With HSE06, we obtain for a (10$\bar{1}$0) slab of ScZr$_2$Zn$_6$ (~13 Å thick ({11-20} of the parent hexagonal lattice), outermost Zn replaced by Mg) a calculated E$_{gap}$ of 0.00 eV.
With HSE06@PBE, we obtain for SnZnSSe (R3m) a calculated minimum direct energy gap of 1.492 eV.
With PBEsol, we obtain for Ga-site Cd (CdGa) (site 3 of 4) in ordered In$_{0.5}$Ga$_{0.5}$P$_{0.75}$As$_{0.25}$ (P1) (1 out of 8) a calculated maximum bandgap in the neighbourhood of the Fermi energy of 0.446 eV and a calculated energy separation between the highest filled and lowest empty states of 0.000 eV.
Calculations on a neutral vacant Mo site (VMo) (next to 8 W) in W$_2$Mo$_5$ (I4/mmm) (35-atom supercell) with r²SCAN yield a mean radial shift ⟨Δr⟩ of the defect's first neighbours (negative if inward) of -0.025 Å and a maximum host-atom displacement Δr$_{max}$ of 0.026 Å.
With r2SCAN-L, we obtain for neutral O in an interstitial position (O$_{\mathrm{i}}$) in CaPtZnAl$_2$ (I4mm) (25-atom supercell) a density of states N(E) averaged over approximately E$_F$ ± 0.4 eV of 0.430 states/eV per atom.
With r²SCAN, we obtain for the (11-20) surface of PtFeO2 (R-3m) (5.6 Å film) a net spin moment of 1.23 Bohr magnetons per atom.
Calculations on a (10$\bar{1}$0) slab of NiGaF$_6$ (R$\bar{3}$) (7.1 Å thin film) with HSE06 (remark: doubtful: this k-mesh is coarse for a metal) yield an ionisation energy of 11.13 eV.
With HSE06, we obtain for RuC2 (Pmmn) a density of states N(E) averaged over approximately E$_F$ ± 0.4 eV of 0.249 states/eV per atom, a G$_{Hill}$ of 159.2 GPa, a Young's modulus (Voigt–Reuss–Hill average) of 393.6 GPa, a ν$_H$ of 0.236, a longitudinal acoustic velocity (polycrystalline average) of 7.606 km/s and an isotropic aggregate V$_S$ of 4.472 km/s.
With HSE06, we obtain for a (100) slab of ordered Cd$_{0.5}$Hg$_{0.5}$S$_{0.5}$Se$_{0.5}$ (Pmn2$_1$) (6.3 Å thin film) an electron affinity of 4.02 eV.
Calculations on zircon-type ZrSiO$_4$ with AM05 yield a calculated maximum bandgap in the neighbourhood of the Fermi energy of 4.636 eV and a calculated energy separation between the highest filled and lowest empty states of 4.636 eV. When it is measured, the band gap is 6.5 eV (body-centred tetragonal, approximate).
Calculations on Be$_4$Si$_4$SbNAs$_6$ (P1) with GW (G0W0@r2SCAN) yield a median optical transition energy of 5.121 eV.
With CHGNet 0.3.0 (machine-learned potential), we obtain for a (001) slab of TiGa (I4$_1$/amd) (9.6 Å thin film) a surface energy of 1.13 J/m2.
With HSE06, we obtain for Ta-site Ag (AgTa) in L12 TaRh$_3$ (Pm$\bar{3}$m) (1 out of 8) a density of states N(E) averaged over approximately E$_F$ ± 0.4 eV of 0.438 states/eV per atom.
With r2SCAN+rVV10, we obtain for a (100) slab of HfCoSi$_2$ (Cmcm) (9.3 Å thin film) a density of states N(E) averaged over approximately E$_F$ ± 0.2 eV of 0.494 states/eV per atom.
With r²SCAN, we obtain for a (010) slab of Sr$_6$GeN$_2$ (C2/m) (10.5 Å thin film) an E$_{vac}$ − E$_F$ of 2.55 eV.
With BEEF-vdW, we obtain for a neutral vacant Ge site (VGe) (site 11 of 15) in ordered Ge$_{0.9375}$Si$_{0.0625}$ (P1) (32-atom supercell) a calculated energy separation between the highest filled and lowest empty states of 0.000 eV.
With HSE06, we obtain for Cu2ZnSnSe2Te2 (Fmm2) a density of states N(E) averaged over approximately E$_F$ ± 0.4 eV of 0.033 states/eV per atom.
With HISS, we obtain for a (100) slab of V$_5$Ge (Cmmm) (10.3 Å thin film) a density of states N(E) averaged over approximately E$_F$ ± 0.2 eV of 0.518 states/eV per atom.
With r²SCAN, we obtain for a (001) slab of PtSbAs (P2$_1$/c) (9.4 Å thin film) a surface energy of 0.84 J/m2.
Calculations on a (110) slab of Cr$_3$Pd$_2$ (ca. 8 Å thick) with rev-vdW-DF2 yield an E$_{vac}$ − E$_F$ of 5.04 eV.
With MACE-MPA-0 (machine-learned potential), we obtain for a neutral Al-on-vanadium antisite defect (Al$_{\mathrm{V}}$) (3-fold site) in V$_3$AlC$_2$ (P6$_3$/mmc) (48 atoms per supercell, pure elements as reference) a formation energy E$_f$ of 2.03 eV.
Calculations on RuRhAl$_2$ (P4/mmm) with PBEsol (remark: doubtful: it relaxed to a cell whose proportions differ from the given one's by over 8%) yield a density of states N(E) averaged over approximately E$_F$ ± 0.4 eV of 0.449 states/eV per atom, a G$_{Hill}$ of 120.8 GPa, a Young's modulus (Voigt–Reuss–Hill average) of 305.4 GPa, a c$_{11}$ of 364.8 GPa, a c$_{12}$ of 142.0 GPa and a c$_{13}$ of 139.2 GPa.
With SevenNet-0 (machine-learned potential), we obtain for CoPd (Pmma) a cell volume per atom of 13.5 A^3/atom.
Calculations on a (100) slab of Fe$_2$Pd$_8$Al (C2/m) (19.8 Å thin film) with GAM yield an E$_{vac}$ − E$_F$ of 4.13 eV.